[r2SCAN meta-GGA] CsRb2Ir3Se6 (space group Cm), constrained to the CsRb2Ir3S6 lattice: calculated E_gap = 1.40 eV
[r2SCAN meta-GGA] Al5Ni (space group P4/mmm): formation energy per atom = -0.22 eV per atom
[DFT (PBEsol)] Li2Nb2Se3Te (space group P3m1): single-crystal elastic constant C13 = 36.21 GPa, single-crystal elastic constant C33 = 99.48 GPa, single-crystal elastic constant C44 = 41.36 GPa, Poisson's ratio (Voigt–Reuss–Hill average) = 0.221, polycrystalline longitudinal sound velocity = 4.543 km/s, polycrystalline transverse sound velocity = 2.719 km/s
[DFT (PBEsol)] LaEuPo2 (space group P4/mmm), +0.75% [001]/[100] shear strain: mean nearest-neighbor separation = 3.269 Å, min. Eu–1NN distance = 3.269 Å, first-shell Eu bond distance (max.) = 3.271 Å
[r2SCAN meta-GGA] SrScZn2Ga2 (space group P-3m1), constrained to the SrYZn2Ga2 lattice: density of states within about 0.2 eV of the Fermi energy = 0.385 states/eV per atom, ħω_p (directional average) = 3.776 eV, intraband plasma energy for polarisation parallel to the basal plane = 4.066 eV, c-axis Drude plasma frequency = 3.117 eV, direction-averaged ρλ = 20.71 10⁻¹⁶ Ω m², (ρλ)_ab = 17.91 10⁻¹⁶ Ω m²
[r²SCAN+rVV10] Mn2GaB6 (space group R-3m): calculated E_gap = 0.00 eV
[optB88-vdW] Pb4SSe2Te (space group P2/m), biaxially strained by +1.6% in the (001) plane: atomic volume = 31.6 Å³ per atom
[r2SCAN meta-GGA] SrRu2Ge2 (space group I4/mmm): density of states within about 0.2 eV of the Fermi energy = 0.397 states/eV per atom, ħω_p (directional average) = 2.826 eV, intraband plasma energy for polarisation parallel to the basal plane = 2.887 eV, c-axis Drude plasma frequency = 2.699 eV, direction-averaged ρλ = 26.95 10⁻¹⁶ Ω m², (ρλ)_ab = 26.29 10⁻¹⁶ Ω m²
[DFT (PBEsol)] Ti6SnTe2 (space group P-62m) (remark: without LO-TO splitting): highest-frequency Γ mode without LO–TO splitting = 302 1/cm
[DFT (PBEsol)] LaGeS (space group P4/nmm): calculated E_gap = 0.00 eV
[PET-MAD-S 1.6+D3(BJ) (machine-learned potential)] In4AlAsSb4 (space group R3m): lowest ω_opt(Γ) (< 0 if imaginary) = 26.84 1/cm, lattice thermal conductivity at 300 K, averaged over x, y and z = 10.38 W/(m K), in-plane (⊥ c) lattice thermal conductivity at 300 K = 11.31 W/(m K), lattice thermal conductivity in the c direction at 300 K = 8.523 W/(m K), directionally averaged lattice thermal conductivity at 300 K without isotope scattering = 10.44 W/(m K)
[rVV10] WMo2Se2Te4 (space group P-6m2): atomic volume = 25.4 Å³ per atom
[HSE06 hybrid DFT] Fe2Co4AlGaC2 (space group I4/mmm): calculated E_gap = 0.00 eV
[r2SCAN meta-GGA] Y2CuIn (space group Fm-3m): formation energy per atom = -0.41 eV per atom
[HSE06 hybrid DFT] CdHgZn2Se4 (space group Cm), -1% axial strain in the [100] direction: calculated minimum direct band gap = 1.309 eV, strain energy per atom = 0.478 meV atom⁻¹, uniaxial stress (tension positive) = -0.584 GPa
[HSE06 hybrid DFT] Ag4Zn2Si2Se3S5 (space group P1), +3% axial strain in the [100] direction: calculated minimum direct band gap = 2.548 eV